Q: What does PBE give for ScIn2Al3N6 (space group P3m1)?
A: The bulk modulus is 153 GPa.

Q: What does HSE06@PBE give for a (10-10) slab of wurtzite Si0.5Ge0.5 (space group P6_3mc) (6.8 Å film, hydrogen-capped)?
A: The ionization energy is 4.9 eV.